formula; case; theory; emission angle θ with respect to the surface normal as the AlF2 comes clear [degrees]; in-plane COM kinetic energy of the outgoing AlF2 as it escapes the surface [eV]; kinetic energy of AlF2 in its center-of-mass frame as it clears the surface [eV]; slab kinetic energy at the moment of AlF2 escape [eV]; maximum substrate atom displacement at the moment of AlF2 escape [angstrom]
fluorinated α-Al2O3(0001), with 15.3 bridging F per nm², then modified (O replaced by 2 F: 2.2 per nm²); recoil ejection of AlF from the surface, single trajectory, recoil energy 13.36 eV, whole AlF group kicked along the outward surface normal, 4 Al–F bonds to the surface, group's Al atom 1.34 Å below the topmost atom, 1.37 nm² cell, 0 K; r2SCAN molecular dynamics; 18; 0.21; 1.22; 1.07; 1.45